Simulation summary

We ran r²SCAN on Zn2MnWN4 [I-42m] and found that its pressure derivative of the band gap is -9.6 meV/GPa, its theoretical derivative of the band gap with respect to ln V is 1.48 eV, its theoretical volume deformation potential of the minimum direct band gap is 2.15 eV, its normalized volume derivative of the magnetic moment, (V/M)(dM/dV) is 0.20 and its inverse volume compressibility is 154 GPa.
We ran r²SCAN on AgAsSeO6 [P312] and found that its pressure derivative of the band gap is -56.6 meV/GPa, its theoretical derivative of the band gap with respect to ln V is 4.52 eV, its theoretical volume deformation potential of the minimum direct band gap is 3.55 eV and its inverse volume compressibility is 79.8 GPa.
When nickel gallium sulfide (NiGa2S4) [P-3m1] is calculated with r²SCAN+rVV10, the pressure derivative of the band gap is -34.5 meV/GPa, the theoretical derivative of the band gap with respect to ln V is 1.41 eV, the theoretical volume deformation potential of the minimum direct band gap is 1.41 eV, the normalized volume derivative of the magnetic moment, (V/M)(dM/dV) is 0.06 and the inverse volume compressibility is 40.8 GPa.
We ran r²SCAN on TlNa3Cs2O4 [P21/c] and found that its pressure derivative of the band gap is 67.7 meV/GPa, its theoretical derivative of the band gap with respect to ln V is -2.69 eV, its theoretical volume deformation potential of the minimum direct band gap is -2.70 eV and its inverse volume compressibility is 39.7 GPa.
When Rb2Mg(H2P2O7)2·2H2O [P-1] is calculated with r²SCAN, the pressure derivative of the band gap is 144 meV/GPa, the theoretical derivative of the band gap with respect to ln V is -3.20 eV, the theoretical volume deformation potential of the minimum direct band gap is -2.88 eV and the inverse volume compressibility is 22.2 GPa.
When Rb6OBr4 [R-3c] is calculated with r²SCAN+rVV10, the pressure derivative of the band gap is 125 meV/GPa, the theoretical derivative of the band gap with respect to ln V is -1.85 eV, the theoretical volume deformation potential of the minimum direct band gap is -1.85 eV and the inverse volume compressibility is 14.8 GPa.
We ran r²SCAN+rVV10 on MnPtS4 [C2/m] and found that its pressure derivative of the band gap is -176 meV/GPa, its theoretical derivative of the band gap with respect to ln V is 4.61 eV, its theoretical volume deformation potential of the minimum direct band gap is 3.87 eV, its normalized volume derivative of the magnetic moment, (V/M)(dM/dV) is 0.24 and its inverse volume compressibility is 26.3 GPa.
When GaInP2S8 [P222] is calculated with r²SCAN+rVV10, the pressure derivative of the band gap is 61.0 meV/GPa, the theoretical derivative of the band gap with respect to ln V is -0.62 eV, the theoretical volume deformation potential of the minimum direct band gap is -0.62 eV and the inverse volume compressibility is 10.1 GPa.
We ran r²SCAN on Mg2ScO2(BO3) [Pbam] and found that its pressure derivative of the band gap is 13.5 meV/GPa, its theoretical derivative of the band gap with respect to ln V is -2.12 eV, its theoretical volume deformation potential of the minimum direct band gap is -2.09 eV and its inverse volume compressibility is 157 GPa.
When SeS [C2] is calculated with r²SCAN+rVV10, the pressure derivative of the band gap is 18.5 meV/GPa, the theoretical derivative of the band gap with respect to ln V is -0.23 eV, the theoretical volume deformation potential of the minimum direct band gap is -0.29 eV and the inverse volume compressibility is 12.7 GPa.
When Cr2FeBiO8 [C2/m] is calculated with r²SCAN+U, the pressure derivative of the band gap is 4.2 meV/GPa, the theoretical derivative of the band gap with respect to ln V is -0.78 eV, the theoretical volume deformation potential of the minimum direct band gap is -0.51 eV, the normalized volume derivative of the magnetic moment, (V/M)(dM/dV) is 0.86 and the inverse volume compressibility is 185 GPa.
We ran r²SCAN+rVV10 on indium oxychloride (InOCl) [Pmmn] and found that its pressure derivative of the band gap is 10.8 meV/GPa, its theoretical derivative of the band gap with respect to ln V is -0.27 eV, its theoretical volume deformation potential of the minimum direct band gap is -0.55 eV and its inverse volume compressibility is 25.4 GPa.
We ran r²SCAN on Cu3CrP4O16 [Pm] and found that its pressure derivative of the band gap is 61.1 meV/GPa, its theoretical derivative of the band gap with respect to ln V is -2.38 eV, its theoretical volume deformation potential of the minimum direct band gap is 1.24 eV, its normalized volume derivative of the magnetic moment, (V/M)(dM/dV) is 0.15 and its inverse volume compressibility is 39.0 GPa.
When TiLuO3 perovskite is calculated with r²SCAN+U, the pressure derivative of the band gap is -15.4 meV/GPa, the theoretical derivative of the band gap with respect to ln V is 2.83 eV, the normalized volume derivative of the magnetic moment, (V/M)(dM/dV) is 0.10 and the inverse volume compressibility is 184 GPa.
When orthorhombic samarium fluoride is calculated with r²SCAN (remark: 4f levels left out), the pressure derivative of the band gap is 49.4 meV/GPa, the theoretical derivative of the band gap with respect to ln V is -6.20 eV, the theoretical volume deformation potential of the minimum direct band gap is -6.13 eV and the inverse volume compressibility is 125 GPa.
When palladium(II) fluoride (PdF2) [P21/c] is calculated with r²SCAN+rVV10, the pressure derivative of the band gap is -10.5 meV/GPa, the theoretical derivative of the band gap with respect to ln V is 0.29 eV, the theoretical volume deformation potential of the minimum direct band gap is -0.30 eV and the inverse volume compressibility is 27.8 GPa.
We ran r²SCAN on Ga2Ca3N4 [C2/m] and found that its pressure derivative of the band gap is 15.7 meV/GPa, its theoretical derivative of the band gap with respect to ln V is -1.70 eV, its theoretical volume deformation potential of the minimum direct band gap is -1.70 eV and its inverse volume compressibility is 109 GPa.
We ran r²SCAN on BiSnTaO6 [P-31c] and found that its pressure derivative of the band gap is -23.9 meV/GPa, its theoretical derivative of the band gap with respect to ln V is 3.29 eV, its theoretical volume deformation potential of the minimum direct band gap is 3.29 eV and its inverse volume compressibility is 138 GPa.
When LiBaZr2F11 [I4/m] is calculated with r²SCAN, the pressure derivative of the band gap is 36.5 meV/GPa, the theoretical derivative of the band gap with respect to ln V is -2.39 eV, the theoretical volume deformation potential of the minimum direct band gap is -2.42 eV and the inverse volume compressibility is 65.4 GPa.
We ran r²SCAN on BeLi2GeSe4 [I-4] and found that its pressure derivative of the band gap is -20.2 meV/GPa, its theoretical derivative of the band gap with respect to ln V is 0.86 eV, its theoretical volume deformation potential of the minimum direct band gap is -2.19 eV and its inverse volume compressibility is 42.3 GPa.
We ran r²SCAN on BiBaSbO6 [P-31c] and found that its pressure derivative of the band gap is 43.0 meV/GPa, its theoretical derivative of the band gap with respect to ln V is -3.35 eV, its theoretical volume deformation potential of the minimum direct band gap is -2.99 eV and its inverse volume compressibility is 77.9 GPa.
When Mo2BaRb2O8 [R-3m] is calculated with r²SCAN, the pressure derivative of the band gap is 0.5 meV/GPa, the theoretical derivative of the band gap with respect to ln V is -0.02 eV, the theoretical volume deformation potential of the minimum direct band gap is -0.10 eV and the inverse volume compressibility is 37.4 GPa.
We ran r²SCAN on TaCa7Si2N9 [P21/m] and found that its pressure derivative of the band gap is -2.1 meV/GPa, its theoretical derivative of the band gap with respect to ln V is 0.23 eV, its theoretical volume deformation potential of the minimum direct band gap is 0.23 eV and its inverse volume compressibility is 108 GPa.
We ran r²SCAN+rVV10 on CaC2O4·3H2O [P-1] and found that its pressure derivative of the band gap is 8.2 meV/GPa, its theoretical derivative of the band gap with respect to ln V is -0.22 eV, its theoretical volume deformation potential of the minimum direct band gap is -0.52 eV and its inverse volume compressibility is 26.4 GPa.
We ran r²SCAN+rVV10 on Mg2Ga2Se4S [P-3m1] and found that its pressure derivative of the band gap is 59.7 meV/GPa, its theoretical derivative of the band gap with respect to ln V is -2.30 eV, its theoretical volume deformation potential of the minimum direct band gap is -2.30 eV and its inverse volume compressibility is 38.6 GPa.
When ScPSe3S [P-1] is calculated with r²SCAN+rVV10, the pressure derivative of the band gap is -83.9 meV/GPa, the theoretical derivative of the band gap with respect to ln V is 1.66 eV, the theoretical volume deformation potential of the minimum direct band gap is 1.51 eV and the inverse volume compressibility is 19.8 GPa.
When CrH2P3O10 [P21/c] is calculated with r²SCAN+U, the pressure derivative of the band gap is 48.3 meV/GPa, the theoretical derivative of the band gap with respect to ln V is -1.69 eV, the theoretical volume deformation potential of the minimum direct band gap is -1.67 eV, the normalized volume derivative of the magnetic moment, (V/M)(dM/dV) is 0.01 and the inverse volume compressibility is 35.0 GPa.
When Fe2K9S7 [P213] is calculated with r²SCAN+rVV10, the pressure derivative of the band gap is 4.2 meV/GPa, the theoretical derivative of the band gap with respect to ln V is -0.11 eV, the theoretical volume deformation potential of the minimum direct band gap is -0.12 eV, the normalized volume derivative of the magnetic moment, (V/M)(dM/dV) is 0.05 and the inverse volume compressibility is 25.6 GPa.
We ran r²SCAN on anti-bixbyite magnesium phosphide and found that its pressure derivative of the band gap is -15.5 meV/GPa, its theoretical derivative of the band gap with respect to ln V is 0.96 eV, its theoretical volume deformation potential of the minimum direct band gap is 0.96 eV and its inverse volume compressibility is 61.8 GPa.
When Mo4BiAgO14 [I4] is calculated with r²SCAN, the pressure derivative of the band gap is -60.2 meV/GPa, the theoretical derivative of the band gap with respect to ln V is 3.29 eV, the theoretical volume deformation potential of the minimum direct band gap is 3.23 eV and the inverse volume compressibility is 54.6 GPa.
When C7H8CuIN2O [P-1] is calculated with r²SCAN+rVV10, the pressure derivative of the band gap is 11.6 meV/GPa, the theoretical derivative of the band gap with respect to ln V is -0.14 eV, the theoretical volume deformation potential of the minimum direct band gap is 0.65 eV and the inverse volume compressibility is 12.2 GPa.
We ran r²SCAN on Ag4TeSe2 [P1] and found that its pressure derivative of the band gap is -24.8 meV/GPa, its theoretical derivative of the band gap with respect to ln V is 0.93 eV, its theoretical volume deformation potential of the minimum direct band gap is 0.91 eV and its inverse volume compressibility is 37.3 GPa.